DFT results

europium chromium oxide (Eu2CrO4) (#139); r²SCAN+rVV10; volume: 12.5 Å³/atom
KIO4 (#88); hybrid DFT (HSE06); theoretical least direct gap: 4.22 eV
cesium iron zirconium telluride (CsFeZrTe3) (#63); r²SCAN+rVV10; theoretical band gap: 0.00 eV
monoclinic LaNbO4; derived from the RPA on formation and cohesion (on PBEsol's orbitals); formation energy per O atom by the RPA: -4.90 eV
K2SrCdSb2 (Pmc21); DFT (r2SCAN); density: 4.26 g/cm³; energy above competing phases: -14 meV/atom; cohesive energy: 2.40 eV/atom
CoB2O4 (#14); r²SCAN+U; volume: 8.7 Å³/atom
Na2Mn(SO4)F2 (#20); DFT (r2SCAN); formation energy: -2.20 eV/atom
Ba2Ca(BO3)2 (#12); DFT (r2SCAN); theoretical band gap: 5.40 eV
KLi2PS4 (#121); DFT (r2SCAN); electronic permittivity by r2SCAN: 3.89
aluminum selenide (Al2Se3) (#36); HSEsol; theoretical band gap: 2.91 eV [expt.: Al2Se3 (defect wurtzite, P63mc): band gap = 3.1 eV (300 K)]
MnFeCrTcO6 (#146); r²SCAN+U; density: 5.65 g/cm³; energy above competing phases: 51 meV/atom
zirconium iron telluride (Zr6FeTe2) (#189); DFT (r2SCAN); formation energy: -0.55 eV/atom
rubidium mercury telluride (Rb2Hg3Te4) (#132); r²SCAN+rVV10; bulk modulus: 20 GPa
half-Heusler TbNiSb; hybrid DFT (HSE06) (remark: 4f levels left out); theoretical least direct gap: 1.55 eV
UIrPN (#129); DFT (r2SCAN) (remark: the magnetic order is undecided); magnetic moment: 0.00 μB/atom
Sm5MgBi3 intermetallic (#193); DFT (PBEsol); density: 9.27 g/cm³; states at Fermi level: 0.98 per eV per atom
SrPd2Zn2 intermetallic (#139); r²SCAN+rVV10; bulk modulus: 79 GPa
Mn5P2Se2 (#115); DFT (r2SCAN); formation energy: -0.68 eV/atom
TiSiO4 (Imm2); hybrid DFT (HSE06); theoretical band gap: 5.79 eV
scandium iridium boride (Sc3Ir9B4) (#166); DFT (PBE); theoretical band gap: 0.00 eV
FeV2O6 (P42/mnm); DFT (r2SCAN); density: 4.78 g/cm³; energy above competing phases: 59 meV/atom; cohesive energy: 5.71 eV/atom
calcium yttrium oxide (CaY2O4) (#63); DFT (r2SCAN); magnetic moment: 0.00 μB/atom
gadolinium scandium silicide (Gd2ScSi2) (#127); DFT (r2SCAN); theoretical band gap: 0.00 eV
hafnium chromium phosphide (HfCrP) (#62); DFT (r2SCAN); density: 9.75 g/cm³; energy above competing phases: 11 meV/atom; cohesive energy: 5.36 eV/atom; states at Fermi level: 0.25 per eV per atom